DFT results

formula	space group	functional	result
cubic Fr2YCuCl6	Fm-3m, #225	r²SCAN+rVV10 shifted to the HSE06 gap	absorption threshold for vertical transitions at α = 10 μm⁻¹ 5.13 eV; optical absorption coefficient for vertical transitions at a wavelength of 589 nm 0.00 per μm; theoretical maximum power conversion efficiency of a 0.5 μm thick solar cell from direct absorption 0.0 %
cubic KBaEuWO6	F-43m, #216	r²SCAN shifted to the HSE06 gap	absorption threshold for vertical transitions at α = 10 μm⁻¹ 3.65 eV; optical absorption coefficient for vertical transitions at a wavelength of 589 nm 0.00 per μm; theoretical maximum power conversion efficiency of a 0.5 μm thick solar cell from direct absorption 1.0 %
tetragonal Tl2CuAuCl6	I4/mmm, #139	r²SCAN+rVV10 shifted to the HSE06 gap	absorption threshold for vertical transitions at α = 10 μm⁻¹ 0.63 eV; theoretical maximum power conversion efficiency of a 0.5 μm thick solar cell from direct absorption 12.8 %
cubic Cs2LiBiF6	Fm-3m, #225	r²SCAN shifted to the HSE06 gap+SOC	absorption threshold for vertical transitions at α = 10 μm⁻¹ 5.52 eV; optical absorption coefficient for vertical transitions at a wavelength of 589 nm 0.00 per μm; theoretical maximum power conversion efficiency of a 0.5 μm thick solar cell from direct absorption 0.0 %
cubic Er2Sn2O7	Fd-3m, #227	r²SCAN shifted to the HSE06 gap	absorption threshold for vertical transitions at α = 10 μm⁻¹ 5.75 eV; optical absorption coefficient for vertical transitions at a wavelength of 589 nm 0.00 per μm; theoretical maximum power conversion efficiency of a 0.5 μm thick solar cell from direct absorption 0.0 %
cubic Rb6BaCl8	Fm-3m, #225	r²SCAN+rVV10 shifted to the HSE06 gap	absorption threshold for vertical transitions at α = 10 μm⁻¹ 7.26 eV; optical absorption coefficient for vertical transitions at a wavelength of 589 nm 0.00 per μm; theoretical maximum power conversion efficiency of a 0.5 μm thick solar cell from direct absorption 0.0 %
cubic Na4BrCl3	Pm-3m, #221	r²SCAN shifted to the HSE06 gap	absorption threshold for vertical transitions at α = 10 μm⁻¹ 6.87 eV; optical absorption coefficient for vertical transitions at a wavelength of 589 nm 0.00 per μm; theoretical maximum power conversion efficiency of a 0.5 μm thick solar cell from direct absorption 0.0 %
sillenite Bi12SiO20	-	r²SCAN shifted to the HSE06 gap+SOC	absorption threshold for vertical transitions at α = 10 μm⁻¹ 3.88 eV; optical absorption coefficient for vertical transitions at a wavelength of 589 nm 0.00 per μm; theoretical maximum power conversion efficiency of a 0.5 μm thick solar cell from direct absorption 1.3 %
Ba2PuTcO6	Fm-3m	r²SCAN shifted to the HSE06 gap	absorption threshold for vertical transitions at α = 10 μm⁻¹ 3.20 eV; optical absorption coefficient for vertical transitions at a wavelength of 589 nm 0.00 per μm; theoretical maximum power conversion efficiency of a 0.5 μm thick solar cell from direct absorption 7.1 %
cubic Na2LiMnH6	Fm-3m, #225	r²SCAN shifted to the HSE06 gap	absorption threshold for vertical transitions at α = 10 μm⁻¹ 5.84 eV; optical absorption coefficient for vertical transitions at a wavelength of 589 nm 0.00 per μm; theoretical maximum power conversion efficiency of a 0.5 μm thick solar cell from direct absorption 0.7 %
cubic Tl2UPuO6	Fm-3m, #225	r²SCAN shifted to the HSE06 gap	absorption threshold for vertical transitions at α = 10 μm⁻¹ 3.65 eV; optical absorption coefficient for vertical transitions at a wavelength of 589 nm 0.00 per μm; theoretical maximum power conversion efficiency of a 0.5 μm thick solar cell from direct absorption 5.7 %
cubic NaRaIrH6	F-43m, #216	r²SCAN shifted to the HSE06 gap+SOC	absorption threshold for vertical transitions at α = 10 μm⁻¹ 5.41 eV; optical absorption coefficient for vertical transitions at a wavelength of 589 nm 0.00 per μm; theoretical maximum power conversion efficiency of a 0.5 μm thick solar cell from direct absorption 0.0 %